Computed values

[GGA-PBE] FeNi in R-3m: crystallographic density D_x = 8.341 g cm⁻³, average nearest-neighbor distance = 2.523 Å, lattice constant a = 2.523 Å, lattice parameter c = 12.41 Å, minimum nearest-neighbour distance for Ni = 2.523 Å [experiment: FeNi (tetrataenite, P4/mmm): density = 8.28 g/cm³]
[GGA-PBE] SnInMg6 in P4/mmm, No. 123: crystallographic density D_x = 3.469 g cm⁻³, average nearest-neighbor distance = 3.172 Å, lattice constant a = 4.498 Å, lattice parameter c = 8.974 Å, average distance from the In site to its 12 nearest neighbors = 3.173 Å